Simulation summary

With DFT-PBE, we obtain for the (11-20) surface plane of alpha-lithium gallate (4.4 Å thick) an electron affinity of 3.46 eV.

Calculations on a neutral Ni vacancy in PdNiGeSi (P21/m) (32-atom cell, from the pure elements) with SevenNet-0 (machine-learned potential) yield a formation energy of 1.04 eV.